Calculated properties

r2SCAN predicts that the CoSi/InGaP2(001) interface has an interface energy per unit area of 1.70 J m⁻².